Simulation summary

Calculations on SnGe2 (Imm2) with r2SCAN yield a volume of 26.7 Å³ per atom.

Calculations on K4Mg2SiAs4 (I-42m) with r2SCAN+rVV10 yield a net moment of 0.00 μB per atom.